amorphous InGaZnO4 (a-InGaZnO4), O atom (bonded to 2 Ga and 1 Zn; 3.92 Å from the defect) at interstitial H (charge -1; as a hydroxyl; nearest metals Zn at 2.3 Å, Zn at 2.5 Å, Zn at 2.6 Å, In at 2.7 Å and Ga at 3.3 Å) | r2SCAN (remark: such values missed their lab check; a learned potential made the glass; it may ionize in a larger cell; metals trap two of the electrons, and in HSE06 such forms are almost never as stable as charge +1) | ¹⁷O QCC (C_Q) 5.42 MHz | quadrupole asymmetry parameter η 0.48